Simulation summary

step in which adsorbed RuF5 and adsorbed Si react to give adsorbed RuF4 and adsorbed SiF on Ru(0001)
functional: harmonic transition-state theory on optB88-vdW//rev-vdW-DF2
remark: the same calculation in rev-vdW-DF2 missed its lab check on barriers
common logarithm of the rate constant of the forward reaction in s⁻¹ per site, at 200 °C and unit coverages: 8.6
common logarithm of the rate constant of the forward reaction in s⁻¹ per site, at 300 °C and unit coverages: 9.4
common logarithm of the rate constant of the forward reaction in s⁻¹ per site, at 400 °C and unit coverages: 10.0
log10 of the reverse rate coefficient in s⁻¹ per surface site at 300 °C, for unit coverages of the reacting species: -6.0

reaction Mo(Cp)* → Mo* + (Cp)* on Mo(110) precovered with 10.7 O per nm², A = 1.12 nm²
functional: harmonic transition-state theory on RPBE//rev-vdW-DF2
remark: the layer has a lower arrangement that the search missed; the saddle has no imaginary mode on a rigid slab; the layer rearranges into a higher form than its reference, and a lower one may exist; DFT didn't follow the whole path
decadic logarithm of the forward rate coefficient in s⁻¹ at 200 °C: -24.4
decadic logarithm of the forward rate coefficient in s⁻¹ at 300 °C: -18.0
decadic logarithm of the forward rate coefficient in s⁻¹ at 400 °C: -13.6

*CFO → *CF + *O over Ir(211)
functional: harmonic transition-state theory on optB88-vdW//rev-vdW-DF2
remark: the same calculation in rev-vdW-DF2 missed its lab check on barriers
decadic logarithm of the forward rate coefficient in s⁻¹ at 200 °C: -4.8
decadic logarithm of the forward rate coefficient in s⁻¹ at 300 °C: -1.8
decadic logarithm of the forward rate coefficient in s⁻¹ at 400 °C: 0.3
log10 of the reverse rate coefficient in s⁻¹ per surface site at 300 °C, for unit coverages of the reacting species: -2.0

the reaction cyclo[C(CHCH3)CHCHCHCH]* → cyclo[C(CHCH2)CHCHCHCH]* + H* on Rh(111)
functional: harmonic transition-state theory on r²SCAN+rVV10//rev-vdW-DF2
remark: the same calculation in rev-vdW-DF2 missed its lab check on barriers; the slab's lower magnetic state isn't used
decadic logarithm of the forward rate coefficient in s⁻¹ at 200 °C: 7.7
decadic logarithm of the forward rate coefficient in s⁻¹ at 300 °C: 8.6
decadic logarithm of the forward rate coefficient in s⁻¹ at 400 °C: 9.2
log10 of the reverse rate coefficient in s⁻¹ per surface site at 300 °C, for unit coverages of the reacting species: 5.9
reactive sticking coefficient at 300 °C (log10): 0.0